Simulation summary

Q: What does r²SCAN+rVV10 give for Ba₃Ga₂N₄ [Pnna, no. 52]?
A: The mass density is 6.24 g/cm^3, the energy relative to competing phases is -30 meV/atom and the cohesive energy per atom is 4.34 eV per atom.
Experiment gives Ba3Ga2N4 (Pnna) a density of 6.148 g/cm³ (orthorhombic, calculated from X-ray cell).